According to HISS, V_O + N near the interface of a-SiO2 on a-InGaZnO4 (model 2) (z = 1.3 Å into amorphous InGaZnO4, with z = 0 at interface 2) (remark: one site in one model; not checked against measurements) has an energy released on binding a free N atom, with the defect in charge state 0 both before and after of 3.63 eV.
At the DFT-r2SCAN level, O vacancy with added N near the amorphous Al2O3/amorphous InGaZnO4 interface (z = 1.5 Å into amorphous InGaZnO4, with z = 0 at interface 1) (remark: one site in one model; a nearby site is lower; a lower state of another sort isn't counted; a lower structure may be missing; the passivant doesn't stay bonded at the defect; the defect moves or rebonds away from this site; its depth differs with its charge; not checked against measurements) shows an energy required to remove the N atom to a free atom, with the Fermi level at the VBM of amorphous InGaZnO4 of 4.11 eV.
At the DFT-HSE06 level, O vacancy with added N near the amorphous HfO2/amorphous InGa3Zn2O8 interface (z = 1.0 Å into amorphous HfO2, with z = 0 at interface 1) (remark: one site in one model; includes a wider rearrangement of the stack; a lower structure may be missing; not checked against measurements) shows an energy released on binding a free N atom, with the defect in charge state +2 both before and after of 1.72 eV, an energy required to remove the N atom to a free atom, with the Fermi level at the VBM of amorphous InGa3Zn2O8 of 6.64 eV, an energy required to remove the N atom to a free atom, with the Fermi level at midgap of amorphous InGa3Zn2O8 of 3.78 eV and a binding energy Eb referenced to an isolated N atom, positive for a bound state, for the Fermi level at the conduction band minimum of amorphous InGa3Zn2O8 of 3.29 eV.
At the DFT-HSE06 level, O vacancy with added N near the amorphous HfO2/amorphous In3GaZn2O8 interface (z = 6.4 Å into amorphous In3GaZn2O8, with z = 0 at interface 1) (remark: one site in one model; a lower structure may be missing; includes a wider rearrangement of the stack; not checked against measurements) shows an energy released on binding a free N atom, with the defect in charge state +2 both before and after of 1.64 eV, an energy required to remove the N atom to a free atom, with the Fermi level at the VBM of amorphous In3GaZn2O8 of 2.78 eV and an energy required to remove the N atom to a free atom, with the Fermi level at midgap of amorphous In3GaZn2O8 of 1.65 eV.
According to HISS, an O vacancy with added N near the interface of amorphous HfO2 on monolayer WSe2 (z = 2.0 Å into amorphous HfO2, with z = 0 at interface 1) (remark: one site in one model; includes a wider rearrangement of the stack; not checked against measurements) has an energy released on binding a free N atom, with the defect in charge state +1 both before and after of 4.97 eV.
According to HISS, an O vacancy with added N near the interface of amorphous HfO2 on amorphous InGaZn4O7 (6.7 Å into the amorphous InGaZn4O7 from interface 1) (remark: one site in one model; includes a wider rearrangement of the stack; not checked against measurements) has an energy released on binding a free N atom, with the defect in charge state +1 both before and after of 3.84 eV.